Computed values

Within hybrid DFT (HSE06), the P-for-Si substitution in the near-interface region of SiO2 on polar-oriented 4H-SiC (2.3 Å into the amorphous SiO2 from interface 2, the C face, (000-1), of 4H-SiC against SiO2, at a site bonded to 1 C + 3 O) (remark: one site in one model; one charge is only metastable; its depth differs with its charge; this method missed its lab check; includes rebonding) is found to have a vertical 0-to-+1 level measured from the valence band maximum of 4H-SiC of 0.02 eV, a Franck-Condon shift in the final state of the 0 → +1 charge transition of 4.14 eV and a total mass-weighted displacement, +1/0 of 7.8 amu^½ Å.